Calculated properties

Within PBEsol, the MnP-type NiSi (111) twin boundary with Ti in place of Si (with 0.88 solute atoms per square nanometre) (remark: not checked against measurements) is found to have an E$_{seg}$ at the most stable site vs. the same site type in bulk NiSi (negative if bound) of -0.46 eV.